Within r2SCAN, triclinic Mg<sub>8</sub>Be(AsO<sub>3</sub>)(As<sub>2</sub>O<sub>7</sub>)<sub>3</sub>(AsO<sub>4</sub>)·8H<sub>2</sub>O (space group P1, no. 1) (no spin) is found to have a volume of 10.1 Å³/atom.
Within r2SCAN+rVV10, tetragonal AlMo<sub>4</sub>V<sub>5</sub> (space group P4/mmm, no. 123) is found to have a formation energy of -0.15 eV/atom.